Computed values

Calculations on an O atom (bonded to 2 In and 1 Ga at 1.84 to 2.19 Å) in a-InGaZnO4 (cooling rate 270 K/ps) (melt-quench model no. 3, without defects) with HSE06 on r²SCAN geometries (remark: such values missed their lab check; a learned potential made the glass) yield a ¹⁷O quadrupole coupling C_Q (eQV_zz/h) of 4.35 MHz.